First-principles data

r²SCAN predicts that Ga<sub>3</sub>Ag<sub>5</sub> (space group No. 25) has a colour CIELAB (L*) of 90, a colour CIELAB (a*) of 1, a colour CIELAB (b*) of 2 and a colour CIELAB (C*) of 2.

r²SCAN gives Ni<sub>6</sub>MoNb (space group No. 25) a colour CIELAB (L*) of 83, a colour CIELAB (a*) of 1, a colour CIELAB (b*) of -3 and a colour CIELAB (C*) of 3.

r²SCAN gives PdAgSe<sub>4</sub> (space group No. 13) a colour CIELAB (L*) of 71, a colour CIELAB (a*) of -1, a colour CIELAB (b*) of -1 and a colour CIELAB (C*) of 1.

r²SCAN predicts that Fe<sub>5</sub>Ta<sub>2</sub>SiB<sub>2</sub> (space group No. 127) has a colour CIELAB (L*) of 78, a colour CIELAB (a*) of -1, a colour CIELAB (b*) of -1 and a colour CIELAB (C*) of 1.

r²SCAN gives Cu<sub>4</sub>Ca<sub>2</sub>AsP<sub>3</sub> (space group No. 115) a colour CIELAB (L*) of 64, a colour CIELAB (a*) of 3, a colour CIELAB (b*) of -8 and a colour CIELAB (C*) of 8.

r²SCAN predicts that Al<sub>3</sub>MoSc<sub>2</sub> (space group No. 166) has a colour CIELAB (L*) of 76, a colour CIELAB (a*) of 2, a colour CIELAB (b*) of -2 and a colour CIELAB (C*) of 2.

r²SCAN gives Sn<sub>4</sub>Pt<sub>4</sub>Ba<sub>3</sub> (space group No. 71) a colour CIELAB (L*) of 78, a colour CIELAB (a*) of -1, a colour CIELAB (b*) of 20 and a colour CIELAB (C*) of 20.

r²SCAN gives Zn<sub>6</sub>Au<sub>2</sub>Ba (space group No. 123) a colour CIELAB (L*) of 89, a colour CIELAB (a*) of 1, a colour CIELAB (b*) of -5 and a colour CIELAB (C*) of 5.

r²SCAN gives La3Ag2Ga9 (space group Immm) a colour CIELAB (L*) of 82, a colour CIELAB (a*) of -1, a colour CIELAB (b*) of 1 and a colour CIELAB (C*) of 2.

r²SCAN gives GaPt<sub>4</sub>Pd<sub>4</sub> (space group No. 139) a colour CIELAB (L*) of 86, a colour CIELAB (a*) of 1, a colour CIELAB (b*) of 4 and a colour CIELAB (C*) of 4.

r2SCAN+U gives KSrFeCmO6 (space group F-43m) a colour CIELAB (L*) of 63, a colour CIELAB (a*) of 5, a colour CIELAB (b*) of 12 and a colour CIELAB (C*) of 13.

r²SCAN gives RuB4 (space group Pmmn) a colour CIELAB (L*) of 72, a colour CIELAB (a*) of -3, a colour CIELAB (b*) of 2 and a colour CIELAB (C*) of 4.

r²SCAN gives Ir<sub>3</sub>TiY<sub>2</sub>Si<sub>4</sub> (space group No. 115) a colour CIELAB (L*) of 75, a colour CIELAB (a*) of 8, a colour CIELAB (b*) of 6 and a colour CIELAB (C*) of 10.

r²SCAN gives Tl<sub>3</sub>Ba (space group No. 63) a colour CIELAB (L*) of 84, a colour CIELAB (a*) of 1, a colour CIELAB (b*) of 4 and a colour CIELAB (C*) of 4.

r²SCAN predicts that Ag<sub>5</sub>Cu (space group No. 12) has a colour CIELAB (L*) of 95, a colour CIELAB (a*) of 1, a colour CIELAB (b*) of 14 and a colour CIELAB (C*) of 14.

r²SCAN gives IrTa<sub>2</sub>Si<sub>2</sub> (space group No. 12) a colour CIELAB (L*) of 77, a colour CIELAB (a*) of 0.00, a colour CIELAB (b*) of 2 and a colour CIELAB (C*) of 2.

r²SCAN gives Zn<sub>3</sub>Ca<sub>2</sub>Ba (space group No. 123) a colour CIELAB (L*) of 81, a colour CIELAB (a*) of 6, a colour CIELAB (b*) of 4 and a colour CIELAB (C*) of 7.

r²SCAN gives RhBaP (space group No. 198) a colour CIELAB (L*) of 75, a colour CIELAB (a*) of 0.00, a colour CIELAB (b*) of 2 and a colour CIELAB (C*) of 2.

r²SCAN gives Sn<sub>2</sub>Ni<sub>2</sub>Sr (space group No. 129) a colour CIELAB (L*) of 75, a colour CIELAB (a*) of 6, a colour CIELAB (b*) of 9 and a colour CIELAB (C*) of 11.

r²SCAN predicts that VCoAl2 (space group P4/mmm) has a colour CIELAB (L*) of 76, a colour CIELAB (a*) of 3, a colour CIELAB (b*) of 5 and a colour CIELAB (C*) of 6.

r2SCAN+rVV10 predicts that La<sub>6</sub>CSe<sub>5</sub> (space group No. 12) has a colour CIELAB (L*) of 47, a colour CIELAB (a*) of 2, a colour CIELAB (b*) of -3 and a colour CIELAB (C*) of 3.

r²SCAN predicts that AlPdZr<sub>4</sub> (space group No. 97) has a colour CIELAB (L*) of 80, a colour CIELAB (a*) of 2, a colour CIELAB (b*) of 2 and a colour CIELAB (C*) of 2.

r²SCAN gives In<sub>7</sub>Sr<sub>2</sub>Ge (space group No. 115) a colour CIELAB (L*) of 80, a colour CIELAB (a*) of 2, a colour CIELAB (b*) of -8 and a colour CIELAB (C*) of 8.

r²SCAN gives Au<sub>3</sub>Ag<sub>3</sub>Mg<sub>10</sub> (space group No. 189) a colour CIELAB (L*) of 93, a colour CIELAB (a*) of 0.00, a colour CIELAB (b*) of 1 and a colour CIELAB (C*) of 1.

r²SCAN predicts that Rh5Ge7 (space group I4mm) has a colour CIELAB (L*) of 77, a colour CIELAB (a*) of -2, a colour CIELAB (b*) of 3 and a colour CIELAB (C*) of 4.

r²SCAN predicts that hexagonal Co₄TmB (space group #191) has a colour CIELAB (L*) of 81, a colour CIELAB (a*) of 1, a colour CIELAB (b*) of 5 and a colour CIELAB (C*) of 5.

r²SCAN predicts that Sn<sub>2</sub>AgCa<sub>8</sub> (space group No. 12) has a colour CIELAB (L*) of 75, a colour CIELAB (a*) of 3, a colour CIELAB (b*) of 1 and a colour CIELAB (C*) of 3.

r²SCAN gives Ag<sub>8</sub>Pd<sub>3</sub> (space group No. 12) a colour CIELAB (L*) of 80, a colour CIELAB (a*) of 1, a colour CIELAB (b*) of 6 and a colour CIELAB (C*) of 6.

r²SCAN predicts that IrLuGe (space group No. 62) has a colour CIELAB (L*) of 71, a colour CIELAB (a*) of 0.00, a colour CIELAB (b*) of 0.00 and a colour CIELAB (C*) of 0.00.

r²SCAN gives Ga<sub>3</sub>Pt<sub>4</sub>YSr<sub>2</sub> (space group No. 115) a colour CIELAB (L*) of 75, a colour CIELAB (a*) of 4, a colour CIELAB (b*) of 1 and a colour CIELAB (C*) of 4.

r²SCAN predicts that Cr<sub>5</sub>B<sub>3</sub> (space group No. 140) has a colour CIELAB (L*) of 77, a colour CIELAB (a*) of 1, a colour CIELAB (b*) of -1 and a colour CIELAB (C*) of 1.

r²SCAN predicts that Au<sub>2</sub>PtBa<sub>3</sub> (space group No. 65) has a colour CIELAB (L*) of 66, a colour CIELAB (a*) of -7, a colour CIELAB (b*) of -4 and a colour CIELAB (C*) of 8.